Calculated properties

Sb$_{2}$Te(0001)/BiF$_{3}$(100) stack by r2SCAN+rVV10 with HSE06 band edges (remark: this method failed a lab check: a barrier's change between two metals on one substrate) => φ$_{Bp}$ 4.47 eV
Re/HfO$_{2}$ interface by r2SCAN with HSE06 band edges (remark: a learned potential made the glass; doubtful) => φ$_{Bp}$ 3.72 eV
LuSn on amorphous HfO2 by r2SCAN with HSE06 band edges (remark: a learned potential made the glass; doubtful) => φ$_{Bp}$ 4.58 eV
Sb$_{3}$Hf/ZrO$_{2}$ interface by r2SCAN with HSE06 band edges (remark: a learned potential made the glass; doubtful) => φ$_{Bp}$ 3.75 eV
BeSb/Al$_{2}$O$_{3}$ interface by r2SCAN with HSE06 band edges (remark: a learned potential made the glass; doubtful) => φ$_{Bp}$ 4.47 eV
MoZr/Al$_{2}$O$_{3}$ interface by r2SCAN with HSE06 band edges (remark: a learned potential made the glass; doubtful) => φ$_{Bp}$ 4.59 eV
W$_{3}$Ni/ZrO$_{2}$ interface by r2SCAN with HSE06 band edges (remark: a learned potential made the glass; doubtful) => φ$_{Bp}$ 3.79 eV
Os$_{3}$Sn/ZrO$_{2}$ interface by r2SCAN with HSE06 band edges (remark: a learned potential made the glass; doubtful) => φ$_{Bp}$ 3.51 eV